First-principles data

PBEsol on r2SCAN+rVV10 geometries gives a shorted MIM capacitor with a wurtzite Al0.67Sc0.33N(0001) dielectric and Pt(111) electrodes (8 cation planes thick, ordered alloy with zigzag chains of the rarer cation, fcc Pt strained to fit the film, single domain, with 1/3 F added for each outermost cation at its top interface, polarized away from the top interface) (remark: the same calculation in HSE06 missed its lab check; an interface reacted) an electron barrier (interface that the polarization points away from) of 1.75 eV, an electron barrier (interface that the polarization points toward) of 1.86 eV, a hole barrier (interface that the polarization points away from) of 1.11 eV and a hole barrier (interface that the polarization points toward) of 1.00 eV. r2SCAN+rVV10 predicts that HfS2 (space group P-3m1) (1T polytype, in tension along [2-1-10], other stresses relaxed) (remark: past the first instability in r2SCAN+rVV10) has a distance between the Hf-S neighbours that the load stretches most (at 25.6% tensile strain) of 2.756 Å. rev-vdW-DF2 predicts that the splitting of surface-bound PO into adsorbed oxygen and phosphorus atoms on Pt(111) (remark: not checked against measurements) has a reaction energy (each species adsorbed separately) of 1.03 eV. ωB97M-V/C-PCM//B3LYP-D4 predicts that the aqueous cleavage of the Sn-O bond of Sn(OH)3-OSn(OH)3 (a cluster model of SnO2) by water (4 further explicit waters, in pure water, hydrolysis) (remark: this method missed its lab check; the metal has fewer neighbors than in many solids, so may react far more easily than its film; the metal may hold too few waters; ωB97M-V's barriers on metals are below measured ones; forms with a further bridge, which can be much lower, were left out) has a log10 of the Eyring rate per bond in s⁻¹ (25 °C, in pure water) of 4.3. G0W0@ωB97X-D3(BJ)//ωB97X-D3(BJ) gives gaseous pyrrole a binding energy of occupied level 7 (counted from the highest, with levels of like energy grouped) of 18.2 eV, a binding energy of occupied level 8 (counted from the highest, with levels of like energy grouped) of 18.7 eV and a binding energy of occupied level 9 (counted from the highest, with levels of like energy grouped) of 19.5 eV. LAK on r2SCAN geometries gives a Ga atom (bonded to 5 O; 3.96 Å from the defect) at an O vacancy (charge 0; the missing O was bonded to 1 In and 2 Ga; nearest metals Ga at 1.6 Å, Ga at 1.6 Å, In at 2.3 Å, Ga at 3.5 Å and Ga at 3.8 Å) in amorphous In-Ga-Zn oxide (In:Ga:Zn = 2:3:1) (remark: such values missed their lab check; a learned potential made the glass) a quadrupole coupling C_Q of ⁷¹Ga of -36.1 MHz. HSE06-D3(BJ)//r2SCAN+rVV10 predicts that the etch step (*N)2(*NH)Si(OH) + HF(g) + NH3(g) → (*N)2SiF(OH)···*NH2 + NH3(g) (HF adding across the Si-N back bond (to *NH), with NH3 as the proton's relay) on β-Si3N4(0001) with 6.0 OH and 6.0 NH per nm² (1.50 nm² cell) (remark: r2SCAN+rVV10 missed its lab check on barriers; a higher saddle may lie on the way; a lower path may exist; the saddle covers only a later part of the step; the surface is metastable, as it has a lower form) has a transition-state energy (relative to the separated reactants) of 0.20 eV. DFT-HSE06 gives Re on Ti's site in tetragonal SrTiO3 (space group I4/mcm) (net spin 1 μB at charge +2 and 2 μB at charge +1) (remark: the carrier changes its orbital on the way; depends on the cell's size; may include a distortion of the host itself; from an extrapolated curve; such barriers missed their lab check, and real ones can be far lower) a classical capture barrier from the configuration-coordinate curves (electron capture at charge +2) of 0.00 eV and a classical capture barrier from the configuration-coordinate curves (hole capture at charge +1) of 0.52 eV. r2SCAN+rVV10 on rescaled r2SCAN geometries predicts that the V_Ta–H complex in Ta4N5 (space group I4/m) (H neighboring 1 N, incl. Ta vacancy formation, μ_H from H2(g), μ_Ta from pure Ta) (remark: not checked against measurements) has a solution energy (without zero-point energy) of 2.14 eV and a solution energy (with zero-point energy from r2SCAN) of 2.30 eV. DFT-r2SCAN predicts that the Mn_{B} defect in TiB2 (space group P6/mmm) (element-rich limits at μ_i = μ_i(pure element) or where a vacancy formation energy reaches zero, other compounds neglected) (remark: not checked against measurements; may not be converged with the cell's size) has a solution energy (Ti-rich, Mn from bulk Mn) of 4.44 eV and a solution energy (B-rich, Mn from bulk Mn) of 6.12 eV. transition-state theory on r2SCAN+rVV10 gives one triplet O2 molecule in amorphous-phase Nb2O5 (at one cell's bottleneck, in a ring of 7 Nb and 7 O atoms, centred 2.05 Å from the nearest atom of the undisturbed glass, closest contact O to O 2.31 Å) (remark: not checked against measurements; a learned potential made the glass; bonds of the glass change; the search can miss sites where the gas takes an electron or reacts; uncertain by an order of magnitude or more; a real film may be far more permeable) a log10 of the permeability in mol/(m s Pa) (that cell's, dilute gas, 25 °C) of -41.0, a log10 of the permeability in mol/(m s Pa) (that cell's, dilute gas, 200 °C) of -31.7 and a log10 of the permeability in mol/(m s Pa) (that cell's, dilute gas, 400 °C) of -26.9. DFT-r2SCAN gives an O atom (bonded to 3 Ga; 3.29 Å from the defect) at an O vacancy with one H 3.6 Å away (charge -1; as H on metal; the missing O was bonded to 2 In and 1 Zn; the metals nearest to the vacant site are Zn at 1.4 Å, Ga at 1.5 Å, In at 2.4 Å, Zn at 2.9 Å and Zn at 3.5 Å) in amorphous InGaZnO4 (cooled at 3 K/ps) (remark: not checked against measurements; a learned potential made the glass; metals trap two of the electrons, and in HSE06 such forms are almost never as stable as charge +1; without the cell's charged background, about 0.2 eV higher per unit of positive charge; with the core hole its sign may differ) an initial-state O 1s binding-energy shift (relative to its element's mean in the defect-free film) of 0.52 eV and an initial-state O 1s binding-energy shift (relative to the same atom without the defect) of 0.18 eV. DFT-HSE06 predicts that Au on Si's site next to Ga on Si's site in diamond cubic Si (space group Fd-3m) (charge 0, spin 1, about C3v symmetry, nucleus: Si with 4 Si at 2.35 to 2.36 Å, 5.94 Å from the atom with the most spin, mean of 6 alike) (remark: the ground state is unsure; the isotropic part lacks core polarization) has a principal ²⁹Si hyperfine value (smallest in size) of -7.02 MHz, a principal ²⁹Si hyperfine value (middle in size) of -7.27 MHz and a principal ²⁹Si hyperfine value (largest in size) of -13.8 MHz. transition-state theory with Eckart tunneling on PBE0-D3(BJ)//ωB97X-D3(BJ) predicts that the protonolysis reaction Si(CH3)2(OH)2(g) + H2O(g) → Si(CH3)(OH)3(g) + CH4(g) (remark: the same calculation in ωB97M-V missed its lab check on rates) has a log10 of the rate constant in cm³ molecule⁻¹ s⁻¹ (100 °C, high-pressure limit) of -36.6, a log10 of the rate constant in cm³ molecule⁻¹ s⁻¹ (200 °C, high-pressure limit) of -32.1, a log10 of the rate constant in cm³ molecule⁻¹ s⁻¹ (300 °C, high-pressure limit) of -29.0 and a log10 of the rate constant in cm³ molecule⁻¹ s⁻¹ (400 °C, high-pressure limit) of -26.9. DFT-r2SCAN predicts that TiAl3 (space group I4/mmm) (D022 structure, shear on the (001) plane in the [010] direction, remaining stresses relaxed to zero) has a distance between the Ti-Al neighbours that the load stretches most (at 0% shear strain) of 2.869 Å, a distance between the Ti-Al neighbours that the load stretches most (at 1.4% shear strain) of 2.891 Å, a distance between the Ti-Al neighbours that the load stretches most (at 3.5% shear strain) of 2.925 Å, a distance between the Ti-Al neighbours that the load stretches most (at 7% shear strain) of 2.988 Å, a distance between the Ti-Al neighbours that the load stretches most (at 10.5% shear strain) of 3.057 Å and a distance between the Ti-Al neighbours that the load stretches most (at 14% shear strain) of 3.132 Å. LAK on r2SCAN geometries gives an O atom (bonded to 2 In and 1 Ga; 3.34 Å from the defect) at interstitial H (charge -1; as a hydroxyl; nearest metals Ga at 2.7 Å, Ga at 2.7 Å, In at 2.8 Å, In at 2.8 Å and Ga at 3.2 Å) in amorphous oxide of In and Ga in the atomic ratio 3:1 (remark: such values missed their lab check; a learned potential made the glass; metals trap two of the electrons, and in HSE06 such forms are almost never as stable as charge +1; includes a lasting rearrangement of the glass) a quadrupole coupling C_Q of ¹⁷O of 4.78 MHz. HSE06 on r2SCAN geometries gives an O atom (bonded to 2 In and 1 Ga; 3.17 Å from the defect) at an O vacancy (charge +2; the missing O was bonded to 3 In and 1 Ga; nearest metals In at 2.3 Å, In at 2.4 Å, Ga at 2.4 Å, In at 2.5 Å and Ga at 3.7 Å) in amorphous In-Ga-Zn oxide (In:Ga:Zn = 3:2:1) (remark: such values missed their lab check; a learned potential made the glass) a quadrupole coupling C_Q of ¹⁷O of 5.44 MHz. RPBE//rev-vdW-DF2 gives the reaction Ru(CH3C(O)CC(CH3)O)(acac)* → Ru(acac)* + CH3C(O)CC(CH3)O* on Al-terminated RuAl(100) (acac: acetylacetonate) an activation barrier from the adsorbed reactant of 0.95 eV. HSE06 on r2SCAN+rVV10 geometries gives HfO2:(Sr,Ta) in the polar Pca2₁ phase, on 6.25% and 12.5% of cation sites respectively (zero stress, single Hf26Ta4Sr2O64 SQS, homogeneous polarization switching via Pbcm, O ions crossing the cation planes) (remark: not checked against measurements) a switching barrier of 176.7 meV per formula unit. r2SCAN with HSE06 band edges gives the Ag_{i} defect in hafnon (HfSiO4) (remark: a lower state may be missing; the carriers may be the host's own; a charge may not be stable; a further charge may be stable) a highest stable charge of 3 e. DFT-HSE06 gives the C_{Al}–Mg_{Al} center in sapphire (Al2O3) (charge +3, spin 3/2, about C1 symmetry, nucleus: Mg with 6 O at 1.94 to 2.11 Å, part of the defect, 3.57 Å from the atom with the most spin) (remark: the ground state is unsure; the isotropic part lacks core polarization) an isotropic ²⁵Mg hyperfine coupling a of 0.01 MHz and an axial ²⁵Mg hyperfine coupling b (A∥ = a + 2b) of -0.05 MHz. r2SCAN+rVV10 predicts that Mg/Ge co-doped zinc-blende AlN (8.33% Mg and 8.33% Ge, as fractions of cation sites) (fully relaxed, single Al40Mg4Ge4N48 SQS) (remark: not checked against measurements) has an energy relative to the wurtzite phase of 27.3 meV per formula unit. HISS predicts that an O vacancy with added NH near the interface of nitrided SiO2 on the polar faces of 4H-SiC (interface 1, 4H-SiC(0001) (Si face) against nitrided a-SiO2, site 0.9 Å into the SiO2) (remark: one site in one model; one charge is only metastable; the passivant doesn't stay bonded at the defect; includes a wider rearrangement of the stack; the same calculation in HSE06 missed its lab check) has a transition level above valence band of 4H-SiC (0/-1) of 4.11 eV. r2SCAN on r2SCAN+rVV10 geometries predicts that a surface O atom (bonded to In, and to Cl of the adsorbate; 0.8 Å above the adsorbate-free surface's top heavy atom) beside reacted ClF3 (split into ClF2 (on In and O) and F (on In)) on bixbyite In2O3 exposing an adsorbate-free (111) plane (surface coverage 0.56 nm⁻²) (remark: other products may be lower; less sure, as electrons probably drifted into a level that the hole pulls down) has a Bader charge of O (with the core hole, counting its charge) of -0.53 e. HISS gives an O vacancy near the HfO2/Ga-terminated GaAs(001) interface (0.4 Å into the amorphous HfO2 from interface 2, the lower cation-terminated (001) face of GaAs against HfO2, at a site bonded to 2 Ga + 1 Hf) (remark: one site in one model; a metastable level in HSE06; a lower structure may be missing; the same calculation in HSE06 missed its lab check) a transition level above valence band of GaAs (+2/+1) of 0.57 eV. HSE06 on r2SCAN geometries gives a Ga atom (with a share of the trapped electrons; neighbours O at 1.84, 1.92 and 2.01 Å; nearest metal In at 2.61 Å; 2.63 Å from the defect) at interstitial H (charge -1; as a hydroxyl; nearest metals Ga at 2.5 Å, Ga at 2.6 Å, In at 2.8 Å, Ga at 2.8 Å and Ga at 3.6 Å) in a-In–Ga–Zn–O with cation ratio In:Ga:Zn = 1:4:1 (remark: such values missed their lab check; a learned potential made the glass; metals trap two of the electrons, and in HSE06 such forms are almost never as stable as charge +1) a quadrupole coupling C_Q of ⁷¹Ga of -25.1 MHz and a field-gradient asymmetry η of 0.67. rev-vdW-DF2 gives CH3CH2I* → CH2CH2I* + H* on Mo(110) precovered with 10.7 F/nm² (in-plane cell area 1.12 nm²) (remark: this method missed its lab check on clean surfaces' barriers; the layer has a lower arrangement that the search missed; the barrier may be too high, as the path starts above the reactants' lowest state; the layer rearranges into a higher form than its reference, and a lower one may exist) an activation barrier from the adsorbed reactant of 0.95 eV. PBEsol ΔSCF on r2SCAN+rVV10 geometries predicts that a Cl atom (bonded to Nb; Cl-Nb 2.32 Å; one of 2 alike) of intact adsorbed NbCl5 on hydroxylated monoclinic HfO2(-111), with 2.3 terminal OH and 2.3 bridging OH per nm² (coverage 0.76 per nm²) (remark: its lab check passed, but had no case like this; a bond of the surface opens) has a core-level Cl 2p3/2 binding energy (from the vacuum level of the adsorbate-free surface, calibrated to one measured line) of 203.97 eV. DFT-r2SCAN gives Zn on Al's site next to a vacancy of N in wurtzite AlN (space group P63mc) (net spin 0 μB at charge 0 and 1 μB at charge -1) (remark: such values missed their lab check) a relaxation energy (charge 0, from the geometry of charge -1) of 0.87 eV, a Huang Rhys factor (charge 0, from the geometry of charge -1) of 18, an effective phonon energy (charge 0, along the 0/-1 configuration coordinate) of 40 meV, a relaxation energy (charge -1, from the geometry of charge 0) of 0.83 eV, a Huang Rhys factor (charge -1, from the geometry of charge 0) of 17 and an effective phonon energy (charge -1, along the 0/-1 configuration coordinate) of 41 meV. HSE06 ΔSCF on r2SCAN+rVV10 geometries predicts that a surface O atom (bonded to H and Si, and to Hf of the adsorbate; 3.3 Å below the adsorbate-free surface's top heavy atom; one of 2 alike) beside intact adsorbed HfF4 on amorphous SiO2 surface with OSiMe3 and OH densities of 2.1 and 2.1 nm⁻², respectively (surface coverage 0.69 nm⁻²) (remark: its lab check passed, but had no case like this; one small patch, and a learned potential made the glass; the surface is metastable, as it has a lower form) has a core-level O 1s binding energy (from the vacuum level of the adsorbate-free surface, calibrated to one measured line) of 538.62 eV and a core-level O 1s binding-energy shift (relative to the substrate's own line) of 1.08 eV. DFT-r2SCAN gives interstitial O atom in the vicinity of the SiO2/Si3N4 interface (1.5 Å inside a-Si3N4 from interface 2, Si coordination number 3 (q = +2) and 2 (q = -2)) (remark: one site in one model; includes a wider rearrangement of the stack; the defect moves or rebonds away from this site; the same calculation in HSE06 missed its lab check) an effective correlation energy U (charge +1) of 0.33 eV. DFT (LDA) gives (Y, Al) co-substituted perovskite CaTiO3 (1 Y on Ca sites and 1 Al on Ti sites per 8 formula units) (one SQS realization, zero-stress geometry, s.g. P1, a ≤ b ≤ c in pseudocubic notation) (remark: not checked against measurements; the perovskite cell's tilts and polarity may come from its cation order) a mean bond angle at the anions that join octahedra of 152.7 degrees and a largest deviation of a cell angle from 90° of 1.3 degrees.